Calculated properties

Within r2SCAN+U, BiZnVO5 in P21/c is found to have a rigidity modulus of 34 GPa and an elastic modulus (E) of 88 GPa.